| formula | space group | system | method | remark | highest optical phonon frequency at Γ [cm-1] |
|---|---|---|---|---|---|
| PbNbP2O8 | C2/m | - | PBEsol | without LO-TO splitting | 1147 |
| Mg$_{4}$SnTe$_{5}$ | I4/mmm | - | r²SCAN | without LO-TO splitting | 218 |
| Pb$_{2}$SnSe$_{2}$Te | P3m1 | - | HSE06 | without LO-TO splitting | 150 |
| MoPd | Pmma | - | MACE-MPA-0 (machine-learned potential) | without LO-TO splitting | 196 |
| vanadyl arsenate | P4/nmm | same cell size and shape as VPO$_{5}$ | PBEsol+U+D3(BJ)-ATM | without LO-TO splitting | 1017 |
| InAl$_{3}$N$_{2}$As$_{2}$ | P3m1 | pressurized to 10 GPa | r²SCAN | without LO-TO splitting | 747 |
| Al$_{2}$AsPSe$_{6}$Te$_{2}$ | P1 | - | PET-OMat-S (machine-learned potential) | without LO-TO splitting | 395 |
| FePdPt$_{2}$ | P4/mmm | [110] axis strained uniaxially by -0.75% | HSE06 | without LO-TO splitting | 222 |
| SbAl$_{3}$As$_{4}$ | P3m1 | - | HSE06 | without LO-TO splitting | 368 |
| Li9NSe3 | Pm-3m | - | PET-OMat-S (machine-learned potential) | without LO-TO splitting | 538 |
| YSc$_{2}$Ni$_{3}$ | P4/mmm | - | PBEsol | without LO-TO splitting | 271 |
| Zn4SSeTe2 | R3m | - | PBEsol | without LO-TO splitting | 303 |
| ordered NbAs$_{0.25}$P$_{0.75}$ | C2 | - | HSE06 | without LO-TO splitting | 406 |
| RbCdYF$_{6}$ | P312 | - | r²SCAN | without LO-TO splitting | 449 |
| CdHg$_{2}$S$_{2}$Se | C2 | - | PBEsol | without LO-TO splitting | 321 |
| Ta$_{3}$Sb$_{2}$ | R$\bar{3}$m | same cell size and shape as Sc$_{3}$Sb$_{2}$ | MACE-MPA-0 (machine-learned potential) | without LO-TO splitting | 143 |